| formula | space group | case | expt. | theory | remark | result |
|---|---|---|---|---|---|---|
| BiSbTe3 | R3m | - | - | PET-OMAD-S+D3(BJ) (machine-learned potential) | - | volume 30.6 Å3/atom |
| FeB-type titanium monoboride | - | - | band gap = 0 eV (a metal, no gap) | DFT (LDA) | - | calculated band gap 0.00 eV |
| Mg2AsI | P3m1 | (11-20) surface, 4.1 Å film | - | PET-OMat-S (machine-learned potential) | - | surface energy per unit area 0.30 J/m² |
| BiSbTe | P3m1 | (11-20) slab, 6.6 Å thin film | - | DFT-PBE | - | E_vac − E_VBM 4.19 eV |
| Hf3SSe5 | Cm | neutral selenium vacancy (V_Se) (site 2 of 5), 27-atom host supercell | - | PBE+D3(BJ) | - | average displacement of first-nearest-neighbor atoms away from the defect site 0.289 Å; largest atomic shift in the host crystal 0.293 Å |
| Ga2AlN3 | P3m1 | neutral Al vacancy (site 1 of 2), 36-atom cell | - | DFT-PBE | - | highest spin moment of any atom 0.466 μ_B |
| scheelite-type ZnCaF4 | - | - | - | DFT-PBEsol | - | formation energy -3.10 eV per atom |
| CrCuAsBr | R3m | - | - | DFT-PBE | without LO-TO splitting | top zone-centre optical mode 292 cm-1 |
| W3NbSe8 | P-6m2 | sulfur atom occupying a selenium lattice site (S_Se) (site 2 of 4), 1-in-24 replacement | - | PET-OMat-S (machine-learned potential) | doubtful: it includes the strain energy of another functional's geometry | energy of substitution -0.37 eV |
| pyrite-type tin dioxide | Pa-3 | (001) slab, 7.7 Å thin film | SnO2 (P42/mnm): ionisation energy = 7.9 eV | DFT-PBE | - | E_vac − E_VBM 7.41 eV |
| ZrHf2C3 | Immm | sulfur atom occupying a carbon lattice site (S_C) (site 2 of 2), 1-in-15 replacement | - | DFT-PBE | - | length of lattice vector a 3.328 Å; lattice parameter b 4.709 Å; c-axis lattice parameter 9.983 Å; average bond length at the dopant site (6 nearest neighbors) 2.497 Å; ΔV_atom/V_atom 2.520 % |
| 3R-WS2 | R3m | sheet, 1 layer | - | vdW-DF-cx | - | electron affinity χ 3.85 eV |
| SnSi2C3 | Imm2 | (100) slab, 9.7 Å thin film | - | DFT (LDA) | doubtful: it includes the strain energy of another functional's geometry | surface energy per unit area 2.59 J/m² |
| NiHI | P63/mmc | - | - | DFT-PBEsol | - | calculated band gap 0.00 eV |
| In9MgLa2 | P-3m1 | neutral lanthanum self-interstitial (La_i), 36-atom supercell, referenced to the pure elements | - | DFT-PBE | - | defect formation energy -1.36 eV |
| VSi2 | Fddd | (001) surface, 12.5 Å film | VSi2 (P6222): work function = 3.2 eV (298 K) | DFT-PBEsol | - | vacuum work function 4.26 eV |